Compound & Case & Method & Remark & Result \\
\hline
reaction Ir(EtCp)(cod)* → Ir(cyclo[C(CHCH3)CHCHCHCH])(cod)* + H* on Ir(211) precovered with 7.7 CO per nm² & 1.82 nm² cell, cod: 1,5-cyclooctadiene & harmonic transition-state theory on rev-vdW-DF2 & this method missed its lab check on clean surfaces' barriers; may be too fast, as any rise to the separated fragments isn't counted & log₁₀ of the forward rate constant k$_{f}$ (s⁻¹) at 200 °C 7.7; log₁₀ of the forward rate constant k$_{f}$ (s⁻¹) at 300 °C 8.6; log₁₀ of the forward rate constant k$_{f}$ (s⁻¹) at 400 °C 9.2 \\
SiH$_{2}$Cl$_{2}$* dissociation to SiH$_{2}$Cl* + Cl* on the (111) face of Si-terminated CoSi$_{2}$ carrying 1.8 PF$_{3}$ per nm² & periodic surface cell of 1.12 square nanometres & harmonic transition-state theory on optB88-vdW//rev-vdW-DF2 & the same calculation in rev-vdW-DF2 missed its lab check on clean surfaces' barriers & log₁₀ of the forward rate constant k$_{f}$ (s⁻¹) at 200 °C 3.4; log₁₀ of the forward rate constant k$_{f}$ (s⁻¹) at 300 °C 4.9; log₁₀ of the forward rate constant k$_{f}$ (s⁻¹) at 400 °C 5.9; log10 of the reverse rate coefficient in s⁻¹ per surface site at 300 °C, for unit coverages of the reacting species 1.4; log10 of the unblocked reaction probability per gas-surface encounter at 300 °C (no blocking by the layer) -6.4 \\